Simulation summary

EV93 run on FeLaF6 (Fm-3m), (0 0 1) face, 4.3 Å thick film finished: conduction band minimum below the vacuum level = 4.86 eV
r2SCAN run on Ni3Sn-type InTi3, Zr substituting for In, with 16.7% zirconium finished: length of lattice vector a = 5.924 Å, c-axis lattice parameter = 4.781 Å, doped-site bond distance d_avg, averaged over the 12 nearest neighbours = 2.956 Å, change in average atomic volume = 1.022 %